{"formula": "K2Cr2O7", "sg": "C2/c", "case": "neutral Cr vacancy, 44-atom cell", "xc": "r2SCAN+rVV10", "calculated widest gap in the density of states around EF [eV]": 1.629, "calculated HOMO-LUMO gap [eV]": 1.629}
{"formula": "TmAl3B4O12", "sg": "No. 155", "xc": "r2SCAN0", "remark": "doubtful", "calculated widest gap in the density of states around EF [eV]": 6.680}